Crystal & Symmetry & Method & Shear modulus [GPa] & Young's modulus [GPa] \\
\hline
MgAl₂SnO₆ & #146 & r2SCAN meta-GGA & 120 & 303 \\